Computed values

According to DFT (r2SCAN), H interstitial in 3:1:2 (In:Al:Zn) amorphous In-Al-Zn oxide (q = -1, H attached to an O that binds In at 2.20 Å, 2.29 Å and 2.63 Å, with the second-nearest O 2.33 Å from H) (remark: a learned potential made the glass; this method's wavenumbers just missed their lab check) has an O-H stretching mode frequency (harmonic) of 3556 1/cm, an O–H bond distance of 0.977 Å and a q_Bader(H) of 0.58 e.
At the DFT (r2SCAN) level, hydrogen interstitial (H_i) in amorphous In-Sc oxide with In:Sc = 5:1 (defect charge -1, OH group bound through O to two In (2.17, 2.62 Å) and one Sc (2.17 Å), next-nearest O at 2.19 Å from H) (remark: a learned potential made the glass; this method's wavenumbers just missed their lab check) shows an O-H stretching mode frequency (harmonic) of 3712 1/cm, an O–H bond distance of 0.966 Å and a q_Bader(H) of 0.53 e.
According to DFT (r2SCAN), interstitial H in amorphous Sn-Zn oxide (Sn:Zn = 1:2) (charge +1, as a hydroxyl whose O is bonded to Zn at 2.00 Å, Zn at 2.00 Å, Zn at 2.09 Å, with the next O 1.64 Å from H) (remark: a learned potential made the glass; this method's wavenumbers just missed their lab check) has an O-H stretching mode frequency (harmonic) of 3022 1/cm, an O–H bond distance of 1.001 Å and a q_Bader(H) of 0.61 e.
At the DFT (r2SCAN) level, H interstitial in 2:3:1 (In:Ga:Zn) amorphous In-Ga-Zn oxide (charge +1, hydroxyl O bonded to Ga at 1.89 and 2.11 Å, next O at 2.44 Å from H) (remark: a learned potential made the glass; this method's wavenumbers just missed their lab check) shows an O-H stretching mode frequency (harmonic) of 3672 1/cm, an O–H bond distance of 0.971 Å and a q_Bader(H) of 0.60 e.